Q: What does r²SCAN+rVV10 give for perovskite CaTiO3 with 1 W for Ti and 1 Ca vacancy in 8 formula units (lowest arrangement found, stress-free, space group P1, pseudocubic axes a ≤ b ≤ c) (remark: not checked against measurements; the perovskite cell's tilts and polarity may come from its cation order)?
A: The average cation–anion–cation bond angle between linked octahedra is 155.2 deg and the largest cell-angle deviation Δθ_max from 90° is 1.0 deg.